DFT results

Fe5B3 in I4/mcm, #140
functional: DFT-r2SCAN
n(Fe 3d) per atom summed over filled states: 6.7
centroid of the occupied Fe 3d PDOS (EF = 0): -3.21 eV
n(B 2p) per atom summed over filled states: 2.8
centroid of the occupied B 2p PDOS (EF = 0): -4.92 eV

Gd3Si6N11 in P4bm, #100
functional: DFT-r2SCAN
n(Gd 5d) per atom summed over filled states: 1.3
occupied Gd 5d band center relative to the valence band maximum: -2.76 eV
n(Gd 4f) per atom summed over filled states: 7.1
occupied Gd 4f band center relative to the valence band maximum: -3.93 eV
n(Si 3p) per atom summed over filled states: 1.1
occupied Si 3p band center relative to the valence band maximum: -5.00 eV

WPd2Pt3 in P2/m, #10
functional: DFT-r2SCAN
n(W 5d) per atom summed over filled states: 4.8
centroid of the occupied W 5d PDOS (EF = 0): -3.52 eV
n(Pd 4d) per atom summed over filled states: 9.2
centroid of the occupied Pd 4d PDOS (EF = 0): -2.97 eV
n(Pt 5d) per atom summed over filled states: 8.9
centroid of the occupied Pt 5d PDOS (EF = 0): -3.71 eV

ZrAuZnSn in Pmmm, #47
functional: DFT-r2SCAN
n(Zr 4d) per atom summed over filled states: 3.5
centroid of the occupied Zr 4d PDOS (EF = 0): -2.29 eV
n(Au 5d) per atom summed over filled states: 9.6
centroid of the occupied Au 5d PDOS (EF = 0): -5.00 eV
n(Zn 3d) per atom summed over filled states: 10
centroid of the occupied Zn 3d PDOS (EF = 0): -7.55 eV

Sr3Mn2GaO9 in P-3m1
functional: r2SCAN+U
n(Mn 3d) per atom summed over filled states: 4.8
centroid of the occupied Mn 3d PDOS (EF = 0): -3.87 eV
n(Ga 4s) per atom summed over filled states: 0.4
centroid of the occupied Ga 4s PDOS (EF = 0): -6.66 eV
n(Ga 4p) per atom summed over filled states: 0.7
centroid of the occupied Ga 4p PDOS (EF = 0): -4.22 eV

ZrNi2Ge3 in I4/mmm
functional: DFT-r2SCAN
n(Ge 4p) per atom summed over filled states: 2.9
centroid of the occupied Ge 4p PDOS (EF = 0): -4.12 eV

CoNi5Ga6 in Immm, #71
functional: DFT-r2SCAN
n(Co 3d) per atom summed over filled states: 7.9
centroid of the occupied Co 3d PDOS (EF = 0): -2.39 eV
n(Ni 3d) per atom summed over filled states: 8.9
centroid of the occupied Ni 3d PDOS (EF = 0): -2.27 eV
n(Ga 4s) per atom summed over filled states: 1.1
centroid of the occupied Ga 4s PDOS (EF = 0): -7.94 eV

Sc2Ti3Sn4 in P2_1/c, #14
functional: DFT-r2SCAN
n(Sn 5p) per atom summed over filled states: 3.2
centroid of the occupied Sn 5p PDOS (EF = 0): -2.70 eV

C14H14FNO2 in P-1, #2
functional: r2SCAN+rVV10
n(C 2p) per atom summed over filled states: 2.8
occupied C 2p band center relative to the valence band maximum: -4.48 eV
n(H 1s) per atom summed over filled states: 0.7
occupied H 1s band center relative to the valence band maximum: -4.70 eV
n(O 2p) per atom summed over filled states: 4.6
occupied O 2p band center relative to the valence band maximum: -3.17 eV

LiTlUBr6 in P-31c, #163
functional: r2SCAN+U
n(Br 4p) per atom summed over filled states: 5.3
occupied Br 4p band center relative to the valence band maximum: -1.99 eV

K8I3BrCl4 in R-3m, #166
functional: r2SCAN+rVV10
n(K 3p) per atom summed over filled states: 6.0
occupied K 3p band center relative to the valence band maximum: -12.18 eV
n(I 5p) per atom summed over filled states: 5.7
occupied I 5p band center relative to the valence band maximum: -0.59 eV
n(Br 4p) per atom summed over filled states: 5.8
occupied Br 4p band center relative to the valence band maximum: -0.99 eV

Li2GeVO5 in P4/nmm, #129
functional: r2SCAN+U
n(Ge 4s) per atom summed over filled states: 0.5
occupied Ge 4s band center relative to the valence band maximum: -8.37 eV
n(Ge 4p) per atom summed over filled states: 1.0
occupied Ge 4p band center relative to the valence band maximum: -5.51 eV
n(V 3d) per atom summed over filled states: 3.0
occupied V 3d band center relative to the valence band maximum: -3.53 eV

Y3Ag4AlS8 in C2/m, #12
functional: r2SCAN+rVV10
n(Ag 4d) per atom summed over filled states: 9.8
occupied Ag 4d band center relative to the valence band maximum: -3.20 eV
n(Y 4d) per atom summed over filled states: 1.8
n(Al 3p) per atom summed over filled states: 1.6
n(S 3p) per atom summed over filled states: 4.8
occupied S 3p band center relative to the valence band maximum: -2.96 eV

U2O2Cl5 in Cmmm, #65
functional: r2SCAN+U
n(U 6d) per atom summed over filled states: 1.6
occupied U 6d band center relative to the valence band maximum: -4.27 eV
n(U 5f) per atom summed over filled states: 2.6
occupied U 5f band center relative to the valence band maximum: -1.94 eV
n(O 2p) per atom summed over filled states: 4.4
occupied O 2p band center relative to the valence band maximum: -4.19 eV

MnNbOF5·4H2O in P2_1, #4
functional: r2SCAN+U+rVV10
n(H 1s) per atom summed over filled states: 0.3
occupied H 1s band center relative to the valence band maximum: -8.19 eV
n(F 2p) per atom summed over filled states: 5.6
occupied F 2p band center relative to the valence band maximum: -4.97 eV

NaYTe4O10 in P4_2/nbc, #133
functional: DFT-r2SCAN
n(O 2p) per atom summed over filled states: 5.0
occupied O 2p band center relative to the valence band maximum: -2.25 eV

Hf3Zr2Ge3 in P6_3/mcm, #193
functional: DFT-r2SCAN
n(Ge 4p) per atom summed over filled states: 3.1
centroid of the occupied Ge 4p PDOS (EF = 0): -3.14 eV

K2AgMoBr6 in R-3m, #166
functional: r2SCAN+U+rVV10
n(Br 4p) per atom summed over filled states: 5.5
occupied Br 4p band center relative to the valence band maximum: -2.11 eV

EuNb2O6 in Pnma, #62
functional: DFT-r2SCAN
n(Eu 5d) per atom summed over filled states: 0.9
occupied Eu 5d band center relative to the valence band maximum: -5.89 eV
n(Eu 4f) per atom summed over filled states: 6.7
occupied Eu 4f band center relative to the valence band maximum: -0.29 eV
n(Nb 4d) per atom summed over filled states: 2.5
occupied Nb 4d band center relative to the valence band maximum: -6.68 eV

C14H20CoN18S2 in P-1
functional: r2SCAN+rVV10
n(H 1s) per atom summed over filled states: 0.7
occupied H 1s band center relative to the valence band maximum: -6.49 eV
n(S 3p) per atom summed over filled states: 4.3
occupied S 3p band center relative to the valence band maximum: -2.34 eV

Ca3In2Cl8 in C2/m, #12
functional: r2SCAN+rVV10
n(In 5s) per atom summed over filled states: 2.0
occupied In 5s band center relative to the valence band maximum: -1.67 eV
n(In 5p) per atom summed over filled states: 0.7
n(Cl 3p) per atom summed over filled states: 5.7
occupied Cl 3p band center relative to the valence band maximum: -2.51 eV

La2RhPt3Zn4 in P-4m2, #115
functional: DFT-r2SCAN
n(La 5d) per atom summed over filled states: 2.2
centroid of the occupied La 5d PDOS (EF = 0): -2.93 eV
n(La 4f) per atom summed over filled states: 0.2
centroid of the occupied La 4f PDOS (EF = 0): -2.17 eV
n(Rh 4d) per atom summed over filled states: 8.6
centroid of the occupied Rh 4d PDOS (EF = 0): -2.12 eV

Ra2AsBr in R-3m
functional: r2SCAN+rVV10
n(As 4s) per atom summed over filled states: 1.8
occupied As 4s band center relative to the valence band maximum: -8.25 eV
n(As 4p) per atom summed over filled states: 5.0
occupied As 4p band center relative to the valence band maximum: -0.36 eV
n(Br 4p) per atom summed over filled states: 5.8
occupied Br 4p band center relative to the valence band maximum: -4.17 eV

Ba3Mn2RuO9 in R3m, #160
functional: r2SCAN+U
n(Ba 5p) per atom summed over filled states: 5.9
occupied Ba 5p band center relative to the valence band maximum: -12.23 eV
n(Mn 3d) per atom summed over filled states: 4.8
occupied Mn 3d band center relative to the valence band maximum: -5.24 eV
n(Ru 4d) per atom summed over filled states: 5.8
occupied Ru 4d band center relative to the valence band maximum: -4.10 eV

Ra4ScWReO12 in R3m, #160
functional: DFT-r2SCAN
n(Sc 3d) per atom summed over filled states: 1.2
occupied Sc 3d band center relative to the valence band maximum: -2.17 eV
n(W 5d) per atom summed over filled states: 3.1
occupied W 5d band center relative to the valence band maximum: -3.69 eV
n(Re 5d) per atom summed over filled states: 3.8
occupied Re 5d band center relative to the valence band maximum: -4.85 eV

Sc4N2Te3 in Pnma, #62
functional: DFT-r2SCAN
n(Te 5p) per atom summed over filled states: 4.8
occupied Te 5p band center relative to the valence band maximum: -2.22 eV

WNi4Pd in F-43m, #216
functional: DFT-r2SCAN
n(W 5d) per atom summed over filled states: 5.0
centroid of the occupied W 5d PDOS (EF = 0): -3.37 eV
n(Ni 3d) per atom summed over filled states: 8.8
centroid of the occupied Ni 3d PDOS (EF = 0): -2.37 eV
n(Pd 4d) per atom summed over filled states: 9.2
centroid of the occupied Pd 4d PDOS (EF = 0): -3.73 eV

C12H16Cl4CuN2 in C2/c, #15
functional: r2SCAN+rVV10
n(C 2p) per atom summed over filled states: 2.8
occupied C 2p band center relative to the valence band maximum: -5.16 eV
n(Cl 3p) per atom summed over filled states: 5.6
occupied Cl 3p band center relative to the valence band maximum: -1.57 eV

niobium indium carbide in R-3m, #166
functional: DFT-r2SCAN
n(C 2p) per atom summed over filled states: 3.1
centroid of the occupied C 2p PDOS (EF = 0): -4.80 eV

La2NiZn3Ga4 in P-4m2, #115
functional: DFT-r2SCAN
n(La 5d) per atom summed over filled states: 2.3
centroid of the occupied La 5d PDOS (EF = 0): -2.25 eV
n(La 4f) per atom summed over filled states: 0.2
centroid of the occupied La 4f PDOS (EF = 0): -1.58 eV
n(Ni 3d) per atom summed over filled states: 8.9
centroid of the occupied Ni 3d PDOS (EF = 0): -1.54 eV

HfZr2InN in P4/mmm, #123
functional: DFT-r2SCAN
n(Hf 5d) per atom summed over filled states: 2.8
centroid of the occupied Hf 5d PDOS (EF = 0): -2.61 eV
n(Zr 4d) per atom summed over filled states: 3.0
centroid of the occupied Zr 4d PDOS (EF = 0): -2.36 eV
n(In 5s) per atom summed over filled states: 1.1
centroid of the occupied In 5s PDOS (EF = 0): -6.82 eV

YScRuRh in P4mm, #99
functional: DFT-r2SCAN
n(Rh 4d) per atom summed over filled states: 8.4
centroid of the occupied Rh 4d PDOS (EF = 0): -2.28 eV